Calculated properties

[ωB97M-V/SMD//B3LYP-D4] hydrolytic cleavage in water of the silicon–chlorine bond on a halogen-etched silicon surface modeled as a Si(SiH3)3–Cl cluster, associative pathway in pure water, 2 extra explicit H2O (remark: this method missed its lab check; no saddle was found, so a constrained structure stands in for it): activation free energy from the separated reactants to the first transition state (Si–O bond formation) at 25 °C = 23.3 kJ/mol
[LC-ωPBE-D3(BJ)/SMD//B3LYP-D4] the aqueous cleavage of the Si-O bond of Si(OH)F2-OH by water (helped by H3PO4), 3 further explicit waters, etchant at 1 mol/L, associative path (remark: this method missed its lab check): activation free energy from the separated reactants to the first transition state (Si–O bond formation) at 25 °C = 40.9 kJ/mol, free energy of intermediate 1 (adduct) at 25 °C with respect to the separated reactants = 34.3 kJ/mol, Gibbs free energy of the second transition state (H transfer) relative to the separated reactants at 25 °C = 33.6 kJ/mol, Gibbs free energy change for forming the third intermediate (adduct) from the isolated reactants at 25 °C = 26.8 kJ/mol, ΔG(isolated reactants → Si–O cleavage TS4) at 25 °C = 32.5 kJ/mol, ΔG_PC relative to isolated reactants (T = 25 °C) = 9.7 kJ/mol
[LC-ωPBE-D3(BJ)/SMD//B3LYP-D4] the aqueous cleavage of the Si-O bond of SiF3-OSiH3 (a cluster model of SiO2) by OH⁻, 2 further explicit waters, etchant at 1 mol/L, associative path (remark: this method missed its lab check; no saddle was found, so a constrained structure stands in for it): relative Gibbs energy of TS1 (Si-O bond forming and H transfer, 25 °C, separated reactants taken as zero) = 34.0 kJ/mol
[DLPNO-CCSD(T)/CBS//B3LYP-D4 plus ωB97M-V/SMD solvation] the aqueous cleavage of the Si-H bond of Si(SiH3)F2-H (a cluster model of silicon) by NH2O⁻, 3 further explicit waters, etchant at 1 mol/L, associative path (remark: this method missed its lab check; in ωB97M-V/SMD it lies below a neighboring minimum, so is no barrier from that side): relative Gibbs energy of TS1 (Si-O bond forming and H transfer, 25 °C, separated reactants taken as zero) = 27.2 kJ/mol
[LC-ωPBE-D3(BJ)/SMD//B3LYP-D4] Si-Si scission by HF2⁻(aq) (Si model cluster: SiF3-SiH2SiH3), 3 additional explicit water molecules, 1 M etchant, associative mechanism (remark: this method missed its lab check; no saddle was found, so a constrained structure stands in for it): activation free energy from the separated reactants to the first transition state (Si–F bond formation) at 25 °C = 31.2 kJ/mol
[ωB97M-V/C-PCM//B3LYP-D4] oxidation by aqueous H2O2 plus F⁻ anion of the Si-Si back bond of SiHF-Si on an edge of an H-capped Si10 cluster ((100) model), 3 extra explicit H2O, preassociated etchant at 1 mol/L, multistep oxidation (remark: this method missed its lab check; no saddle was found, so a constrained structure stands in for it): activation free energy from the separated reactants to the first transition state (Si–O bond formation) at 25 °C = 34.7 kJ/mol
[ωB97M-V/C-PCM//B3LYP-D4] the aqueous cleavage of the Si-O bond of Si(CH3)F2-OSiH3 (a cluster model of a low-k organosilicate) by acid hydrolysis with H3O⁺, 3 further explicit waters, etchant at 1 mol/L, associative path (remark: this method missed its lab check; in ωB97M-V/SMD it lies below a neighboring minimum, so is no barrier from that side; probably too high, as the hydronium must stay beside the bond): activation free energy from the separated reactants to the first transition state (Si–O bond formation) at 25 °C = 94.2 kJ/mol, relative Gibbs energy of TS3 (Si-O scission and H transfer, 25 °C, separated reactants = 0) = 92.0 kJ/mol
[ωB97M-V/SMD//B3LYP-D4] hydrolytic cleavage in water of the silicon–fluorine bond on a halogen-etched silicon surface modeled as a Si(SiH3)3–F cluster, associative pathway in pure water, 6 extra explicit H2O (remark: this method missed its lab check; in ωB97M-V/SMD it lies below a neighboring minimum, so is no barrier from that side): relative Gibbs energy of TS1 (Si-O bond forming and H transfer, 25 °C, separated reactants taken as zero) = 52.3 kJ/mol
[ωB97M-V/SMD//B3LYP-D4] water attack on cluster-modeled SiGe (Si(GeH3)(OH)2-GeH3) with Si-Ge bond rupture in aqueous solution, associative pathway in pure water, 3 extra explicit H2O (remark: this method missed its lab check): activation free energy from the separated reactants to the first transition state (Si–O bond formation) at 25 °C = 58.1 kJ/mol, free energy of intermediate 1 (adduct) at 25 °C with respect to the separated reactants = 54.3 kJ/mol, ΔG(separated reactants → TS2) for Si–Ge bond cleavage with transfer of hydrogen at 25 °C = 69.8 kJ/mol, ΔG(separated reactants → Int2) at 25 °C, with the bond cleaved and a new substituent on the central atom = 46.0 kJ/mol
[PBE0-D3(BJ)/SMD//B3LYP-D4] aqueous-phase HF attack that cleaves the Hf–O bond of the Hf-silicate model cluster HfF3-OSi(OH)3, plus 3 explicit H2O, etchant conc. 1 M, route beginning with attachment of the incoming group to the metal (remark: this method missed its lab check; includes the metal's uptake of water; the metal may hold too few waters; forms with a further bridge, which can be much lower, were left out): relative Gibbs energy of TS1 (Hf-F bond forming and H transfer, 25 °C, separated reactants taken as zero) = -28.5 kJ/mol, ΔG(INT1) at 25 °C relative to separated reactants (scissile bond intact, incoming non-water ligand coordinated to the metal) = -68.1 kJ/mol, G_rel of intermediate 2 after coordination of a new non-water ligand to the metal and before bond cleavage (25 °C, reference: separated reactants) = -76.8 kJ/mol, free energy of the third transition state (Hf-O bond breaking) with respect to the isolated reactants at 25 °C = -48.7 kJ/mol
[PBE0-D3(BJ)/SMD//B3LYP-D4] water attack on cluster-modeled GeS2 (GeH2(OH)-SGeH3) with Ge-S bond rupture in aqueous solution, associative pathway in pure water, 3 extra explicit H2O (remark: this method missed its lab check; in ωB97M-V/SMD it lies below a neighboring minimum, so is no barrier from that side): G_rel of the 1st TS (Ge–O formation with 2-fold H transfer, 25 °C, separated reactants as reference) = 75.9 kJ/mol
[LC-ωPBE-D3(BJ)/SMD//B3LYP-D4] aqueous Zr(OH)3-OZr(OH)3 + H3PO4 reaction (Zr–O cleavage, ZrO2 cluster model), 1 further explicit water, [etchant] = 1 M, path with the metal binding the incoming group first (remark: this method missed its lab check; in ωB97M-V/SMD it lies below a neighboring minimum, so is no barrier from that side; includes the metal's uptake of water; the metal may hold too few waters; forms with a further bridge, which can be much lower, were left out): activation free energy from the separated reactants to the first transition state (Zr–O bond formation) at 25 °C = -46.1 kJ/mol
[DLPNO-CCSD(T)/CBS//B3LYP-D4 plus ωB97M-V/SMD solvation] Si-Si cleavage reaction between F⁻(aq) and the SiH(SiH3)2-SiH3 cluster model of silicon, +1 explicit H2O, [etchant] = 1 M, associative route (remark: this method missed its lab check; no saddle was found, so a constrained structure stands in for it; with so few waters the separated reactants lie too high, so the etchant seems too reactive): activation free energy from the separated reactants to the first transition state (Si–F bond formation) at 25 °C = 28.7 kJ/mol
[DLPNO-CCSD(T)/CBS//B3LYP-D4 plus ωB97M-V/SMD solvation] scission of the Si–P linkage in SiF3–PH2 (cluster representing Si:P) by the HF2⁻ anion in water, 3 additional explicit water molecules, 1 M etchant, associative mechanism (remark: this method missed its lab check; no saddle was found, so a constrained structure stands in for it; in ωB97M-V/SMD it lies below a neighboring minimum, so is no barrier from that side): activation free energy from the separated reactants to the first transition state (Si–F bond formation) at 25 °C = 31.7 kJ/mol
[ωB97M-V/SMD//B3LYP-D4] aqueous MoO2(OH)-OMoO2OH + NH3 reaction (Mo–O cleavage, MoO3 cluster model), plus 3 explicit H2O, etchant conc. 1 M, route beginning with attachment of the incoming group to the metal (remark: this method missed its lab check; includes the metal's uptake of water; the metal may hold too few waters; forms with a further bridge, which can be much lower, were left out): relative Gibbs energy of TS1 (Mo-N bond forming and H transfer, 25 °C, separated reactants taken as zero) = 11.7 kJ/mol, ΔG(separated reactants → intermediate) at 25 °C, with the bond still intact and a new ligand other than water on the metal = -35.0 kJ/mol, ΔG_PC relative to isolated reactants (T = 25 °C) = -12.5 kJ/mol
[ωB97M-V/C-PCM//B3LYP-D4] aqueous-phase oxidation of the Ge-Ge bond of GeH(GeH3)(OH)-GeH3 (Ge cluster model) by H2O2 + HCl, 3 extra explicit H2O, preassociated etchant at 1 mol/L, multistep oxidation (remark: this method missed its lab check; no saddle was found, so a constrained structure stands in for it): activation free energy from the separated reactants to the first transition state (Ge–O bond formation) at 25 °C = 16.1 kJ/mol
[ωB97M-V/SMD//B3LYP-D4] the aqueous cleavage of the Ge-Si bond of GeH(SiH3)2-SiH3 (a cluster model of SiGe) by NH2O⁻, 3 further explicit waters, etchant at 1 mol/L, direct path with no adduct (remark: this method missed its lab check; no saddle was found, so a constrained structure stands in for it; in ωB97M-V/SMD it lies below a neighboring minimum, so is no barrier from that side): G_rel of the first TS (Ge-O forming, Ge-Si breaking) at 25 °C, referenced to the free reactants = 111.3 kJ/mol
[LC-ωPBE-D3(BJ)/SMD//B3LYP-D4] Ta–O bond-breaking reaction in the etching of Ta2O5 by aqueous HF2⁻ with NH4⁺, modeled by the TaO(OH)2-OTaO(OH)2 cluster, route starting with metal binding of the new group, in 1 M pre-associated etchant with 3 extra explicit solvent waters (remark: this method missed its lab check; in ωB97M-V/SMD it lies below a neighboring minimum, so is no barrier from that side; includes the metal's uptake of water; the metal may hold too few waters; forms with a further bridge, which can be much lower, were left out): relative Gibbs energy of TS1 (Ta-F bond forming and H transfer, 25 °C, separated reactants taken as zero) = -72.2 kJ/mol
[DLPNO-CCSD(T)/CBS//B3LYP-D4 plus ωB97M-V/SMD solvation] wet-etch step in which aqueous F⁻ breaks the Si-O bond of the SiO2 cluster model Si(OH)F2-OSiH3, 4 additional explicit water molecules, 1 M etchant, associative mechanism (remark: this method missed its lab check; in ωB97M-V/SMD it lies below a neighboring minimum, so is no barrier from that side; the vibrations don't confirm a saddle): activation free energy from the separated reactants to the first transition state (Si–F bond formation) at 25 °C = 15.3 kJ/mol
[PBE0-D3(BJ)/SMD//B3LYP-D4] aqueous cleavage of the Hf-O bond of Hf(OH)3-OTi(OH)3 (a cluster model of doped or mixed HfO2) by F⁻, plus 3 explicit H2O, etchant conc. 1 M, route beginning with attachment of the incoming group to the metal (remark: this method missed its lab check; includes the metal's uptake of water; the metal may hold too few waters; forms with a further bridge, which can be much lower, were left out): activation free energy from the separated reactants to the first transition state (Hf–F bond formation) at 25 °C = 7.7 kJ/mol, ΔG(separated reactants → intermediate) at 25 °C, with the bond still intact and a new ligand other than water on the metal = -62.4 kJ/mol, Gibbs energy at 25 °C of the second transition state, where the hafnium–oxygen bond breaks, referenced to infinitely separated reactants = 1.1 kJ/mol
[ωB97M-V/SMD//B3LYP-D4] aqueous cleavage of the In-O bond of In(OH)2(H2O)-OZn(OH)(H2O)2 (a cluster model of an oxide of In, Ga, Zn or Sn, such as IGZO or ITO) by HF with H3O⁺, route starting with metal binding of the new group, in 1 M pre-associated etchant with 3 extra explicit solvent waters (remark: this method missed its lab check; includes the metal's uptake of water; the metal may hold too few waters; forms with a further bridge, which can be much lower, were left out): activation free energy from the separated reactants to the first transition state (In–F bond formation) at 25 °C = -91.2 kJ/mol, ΔG(separated reactants → intermediate) at 25 °C, with the bond still intact and a new ligand other than water on the metal = -127.0 kJ/mol, ΔG(separated reactants → TS2) for In–O bond cleavage with transfer of hydrogen at 25 °C = -78.9 kJ/mol, ΔG_PC relative to isolated reactants (T = 25 °C) = -105.7 kJ/mol
[PBE0-D3(BJ)/SMD//B3LYP-D4] aqueous-phase reaction of HF2⁻ and NH4⁺ with the silicon cluster model SiF3-SiH3 that breaks the Si–Si bond, with 3 extra water molecules treated explicitly, 1 mol L⁻¹ preassembled etchant, via an associative pathway (remark: this method missed its lab check): relative Gibbs energy of TS1 (Si-F bond forming and H transfer, 25 °C, separated reactants taken as zero) = 26.7 kJ/mol, free energy of intermediate 1 (adduct) at 25 °C with respect to the separated reactants = -6.6 kJ/mol, ΔG(separated reactants → TS2) for Si–F bond formation with transfer of H at 25 °C = 20.7 kJ/mol, ΔG(IM2) relative to isolated reactants (adduct, T = 25 °C) = 10.4 kJ/mol, Gibbs energy of the third transition state relative to the separated reactants (Si-Si breaks and H transfer, 25 °C) = 59.6 kJ/mol, ΔG_PC relative to isolated reactants (T = 25 °C) = -122.1 kJ/mol